{"formula": "YIr3", "sg": "C2/m", "xc": "PET-OMAD-S (machine-learned potential)", "lowest Γ-point phonon frequency excluding acoustic modes (imaginary reported as negative) [1/cm]": -39.15}
{"formula": "AlMg2Pt3", "sg": "Cmmm", "xc": "DFT-PBEsol", "lowest Γ-point phonon frequency excluding acoustic modes (imaginary reported as negative) [1/cm]": 76.16}
{"formula": "CdHg3ZnTe5", "sg": "R3m", "xc": "PET-OMat-S (machine-learned potential)", "lowest Γ-point phonon frequency excluding acoustic modes (imaginary reported as negative) [1/cm]": 18.57}
{"formula": "Ge6NbTi2", "sg": "C222", "xc": "DFT-PBEsol", "lowest Γ-point phonon frequency excluding acoustic modes (imaginary reported as negative) [1/cm]": 98.41}
{"formula": "La2ScTe2S2", "sg": "I4/mmm", "xc": "DFT-PBEsol", "lowest Γ-point phonon frequency excluding acoustic modes (imaginary reported as negative) [1/cm]": 34.30}
{"formula": "CdHgMg2Te4", "sg": "P3m1", "xc": "PET-OMAD-S (machine-learned potential)", "lowest Γ-point phonon frequency excluding acoustic modes (imaginary reported as negative) [1/cm]": 18.47}
{"formula": "ScSbTe", "sg": "Pnma", "xc": "PET-OMAD-S (machine-learned potential)", "lowest Γ-point phonon frequency excluding acoustic modes (imaginary reported as negative) [1/cm]": 64.32}
{"formula": "V4Fe5Ga", "sg": "P4/mmm", "xc": "DFT-PBEsol", "lowest Γ-point phonon frequency excluding acoustic modes (imaginary reported as negative) [1/cm]": 75.75}